Computed values

1. amorphous gallium zinc oxide with an atomic Ga:Zn ratio of 1:1, O atom (bonded to 1 Ga and 2 Zn; 1.56 Å from the defect) at interstitial H (charge -1; as a hydroxyl; nearest metals Zn at 2.4 Å, Zn at 2.5 Å, Ga at 2.6 Å, Zn at 2.7 Å and Ga at 2.9 Å): r2SCAN (remark: such values missed their lab check; a learned potential made the glass; metals trap two of the electrons) ¹⁷O quadrupole coupling C_Q (eQV_zz/h) -2.87 MHz, electric field gradient asymmetry parameter 0.71